Calculated properties

According to r2SCAN, Y4ZrN5 (I4/m) has a TCR at 300 K of 0.46 % per K, a specific electrical resistance at 77 K of 1.6 μΩ·cm, an electrical resistivity ρ at 300 K of a 8 nm wire oriented along the most favourable of the three axes of 43 μΩ·cm, a current-weighted electron mean free path at 300 K of 11 nm, a τ_Drude (300 K) of 13 fs and a κ_el at 300 K from the Wiedemann–Franz relation of 32 W/m·K.